DFT results

| Compound | Symmetry | System | Theory | Remark | Result |
|---|---|---|---|---|---|
| an extra Si atom in amorphous TiN | - | relaxed from the largest voids, mean over sites | RPBE on r2SCAN geometries | not checked against measurements; a learned potential made the glass; the glass settled further at some sites | solution energy (against bulk Si) 0.64 eV |
| tantalum disilicide (TaSi₂) | P6₂22, #180 | Mg interstitial defect | RPBE on r2SCAN geometries | not checked against measurements; it pushes an atom of Si off its site | solution energy (against bulk Mg) 5.11 eV |
| Si₂₇C₁₈O₄₅H₅₄ supercell representing low-k OSG (SiCOH) with 2 terminal methyls per 3 Si | - | one Ar atom, most stable site in a single supercell, center 3.14 Å from the nearest unperturbed host atom, shortest guest–host distance d(Ar–H) = 3.19 Å | r2SCAN+rVV10 | not checked against measurements; the glass is a bond-switching model | solution energy (from the free gas, negative if bound) -0.24 eV; zero-point correction to the solution energy 0.01 eV |
| SiO₂ in the amorphous state | - | one HCl molecule, most stable site in a single supercell, center 3.31 Å from the nearest unperturbed host atom, shortest guest–host distance d(H–O) = 2.06 Å | rev-vdW-DF2 on r2SCAN+rVV10 geometries | not checked against measurements; a learned potential made the glass | solution energy (from the free gas, negative if bound) -0.46 eV |
| amorphous ZrO2 | - | one Kr atom, at one cell's lowest site, centred 2.08 Å from the nearest atom of the undisturbed glass, closest contact Kr to O 2.70 Å | r2SCAN+rVV10 | not checked against measurements; a learned potential made the glass | solution energy (from the free gas, negative if bound) 1.94 eV; zero-point correction to the solution energy 0.03 eV |
| amorphous Y₂O₃ with one added Al atom | - | total charge +1, E_F halfway between the band edges, sample mean over cells with the metal at each cell's lowest-energy site | HSE06 on r2SCAN geometries | not checked against measurements; a learned potential made the glass; charge or spin leaves the guest in some cells; the glass settled further in some cells | solution energy (against a free Al atom) -4.60 eV |
| Al | Fm-3m | interstitial F, most stable site, F next to 4 Al, F taken from F2 gas | r2SCAN+rVV10 on rescaled r2SCAN geometries | not checked against measurements | solution energy (without zero-point energy) -2.23 eV; solution energy (with zero-point energy from r2SCAN) -2.22 eV |
| cobalt disilicide (CoSi₂) | Fm3̄m, #225 | substitutional Ru on the Si site, rich conditions defined by equilibrium with the elemental solids or by vacancy formation energies falling to zero, other intermetallic or compound phases disregarded | r²SCAN | not checked against measurements | solution energy (Co-rich, Ru from bulk Ru) 0.12 eV; solution energy (Si-rich, Ru from bulk Ru) 0.73 eV |
| Ta₂O₅ in the amorphous state | - | one Ar atom, most stable site in a single supercell, center 2.35 Å from the nearest unperturbed host atom, shortest guest–host distance d(Ar–O) = 2.63 Å | PBE0-D3(BJ) on r2SCAN+rVV10 geometries | not checked against measurements; a learned potential made the glass | solution energy (from the free gas, negative if bound) 0.71 eV |
| interstitial La in a-SiN:H with 20 at.% H | - | charge state q = 0, lowest-energy site per supercell, averaged over supercells | HSE06 on r2SCAN geometries | not checked against measurements; the glass is a bond-switching model; charge or spin leaves the guest in some cells; the guest binds to a flaw of the glass in some cells | solution energy (against a free La atom) -5.72 eV |
| RuSi | Pm-3m | Cl trapped at a vacancy of Ru, Cl next to 6 Si and 2 Ru, including the vacancy's formation, Cl taken from HCl with release of H2, removed Ru referred to the pure element | PBEsol on rescaled r2SCAN geometries | not checked against measurements | solution energy (without zero-point energy) 6.60 eV; solution energy (with zero-point energy from r2SCAN) 6.60 eV |
| an extra Ru atom in fluorosilicate glass (SiOF) with 7% F | - | charge +3, Fermi level at mid-gap, mean over cells' lowest sites | r²SCAN | not checked against measurements; the glass is a bond-switching model | solution energy (against bulk Ru) 11.12 eV; solution energy (against a free Ru atom) 4.85 eV |